{"compound": "amorphous InGaZnO4 (cooled at 270 K/ps)", "system": "O atom (bonded to 1 In, 1 Ga and 1 Zn; 3.39 Å from the defect) at interstitial H (charge -1; as a hydroxyl; nearest metals Ga at 2.3 Å, Ga at 2.8 Å, In at 3.3 Å, In at 3.3 Å and In at 3.6 Å)", "method": "r2SCAN meta-GGA", "remark": "such values missed their lab check; a learned potential made the glass; metals trap two of the electrons, and in HSE06 such forms are almost never as stable as charge +1", "¹⁷O quadrupole coupling constant (C_Q) [MHz]": 4.31, "EFG asymmetry parameter η": 0.45}